Calculations on neutral antisite Mn on the Zn sublattice (6-fold site) in rhombohedral MnZn2WO6 (R3) (calculated in a cell of 40 atoms) with r²SCAN+rVV10 (remark: not the ground state) yield a total magnetic moment per cell of 25 Bohr magnetons and a max. atomic spin moment ms of 4.292 Bohr magnetons.

With r²SCANh, we obtain for a neutral Sn-on-Se antisite (site 4 of 4) in Pb5Sn2Se7 (Immm) (28-atom cell) (remark: doubtful) a total magnetic moment per cell of 0.500 Bohr magnetons and a max. atomic spin moment ms of 0.120 Bohr magnetons.

Calculations on a neutral missing B atom (site 2 of 2) in huntite-type LaFe3B4O12 (calculated in a cell of 40 atoms) with r2SCAN (remark: not the ground state) yield a total magnetic moment per cell of 27 Bohr magnetons and a max. atomic spin moment ms of 4.091 Bohr magnetons.

With r2SCAN, we obtain for a neutral P vacancy (site 1 of 2) in Ga3P2As (P63mc) (36-atom cell) (remark: doubtful) a total magnetic moment per cell of 0.250 Bohr magnetons and a max. atomic spin moment ms of 0.027 Bohr magnetons.

With r2SCAN, we obtain for a neutral missing O atom in hexagonal Cs3AuO (P6_3/mmc) (calculated in a cell of 30 atoms) (remark: doubtful) a total magnetic moment per cell of 0.498 Bohr magnetons and a max. atomic spin moment ms of 0.008 Bohr magnetons.

With PBEsol, we obtain for O-site H (1-fold site) in alpha-V2O5 (sublattice concentration 1/20) (remark: doubtful: the moment doesn't fit the electron count, so bands are partly filled on this k-mesh) a total magnetic moment per cell of 0.879 Bohr magnetons and a max. atomic spin moment ms of 0.169 Bohr magnetons.

With PBEsol, we obtain for Cu-site Rh in stannite-type Cu2ZnSnSe4 (with 25% rhodium) (remark: doubtful) a total magnetic moment per cell of 0.153 Bohr magnetons and a max. atomic spin moment ms of 0.072 Bohr magnetons.

With PBEsol, we obtain for neutral antisite Co on the Pt sublattice (next to 4 Co and 8 Pt) in tetragonal MnCoPt6 (P4/mmm) (calculated in a cell of 32 atoms) (remark: not the ground state; doubtful) a total magnetic moment per cell of 31.27 Bohr magnetons.

With r2SCAN, we obtain for Ag-site Pb in triclinic Cs2AgNbS4 (P-1) (sublattice concentration 1/4) a total magnetic moment per cell of 1 Bohr magnetons and a max. atomic spin moment ms of 0.254 Bohr magnetons.

Calculations on a neutral missing Sc atom (site 2 of 5) in monoclinic YSc5AlN7 (Cm) (calculated in a cell of 28 atoms) with r2SCAN (remark: doubtful: the moment doesn't fit the electron count, so bands are partly filled on this k-mesh) yield a total magnetic moment per cell of 2.27 Bohr magnetons and a max. atomic spin moment ms of 0.539 Bohr magnetons.

With PBEsol, we obtain for P substituting for O (5-fold site) in orthorhombic SrSnO3 (Pnma) (1 in 24) a total magnetic moment per cell of 1 Bohr magnetons and a max. atomic spin moment ms of 0.444 Bohr magnetons.

Calculations on a neutral H interstitial in WSTe (P-6m2) (24-atom cell) with MGGAC (remark: doubtful) yield a total magnetic moment per cell of 0.248 Bohr magnetons and a max. atomic spin moment ms of 0.047 Bohr magnetons.

With r²SCAN+rVV10, we obtain for Co substituting for Mg in bridgmanite (MgSiO3) (Pnma) (1 in 8) a total magnetic moment per cell of 3 Bohr magnetons and a max. atomic spin moment ms of 2.575 Bohr magnetons.

With r2SCAN, we obtain for a neutral missing Sn atom in rhombohedral CdAl2SnO6 (R3) (calculated in a cell of 40 atoms) a total magnetic moment per cell of 4 Bohr magnetons and a max. atomic spin moment ms of 0.644 Bohr magnetons.

Calculations on a neutral Au vacancy in Sr2AuBiO6 (C2/m) (50-atom cell) with r²SCAN+D3(BJ)-ATM yield a total magnetic moment per cell of 3 Bohr magnetons and a max. atomic spin moment ms of 0.605 Bohr magnetons.

With LDA, we obtain for a neutral missing H atom (2-fold site) in tetragonal BaCa2Ti2H14 (I4/mmm) (calculated in a cell of 38 atoms) a total magnetic moment per cell of 1 Bohr magnetons and a max. atomic spin moment ms of 0.509 Bohr magnetons.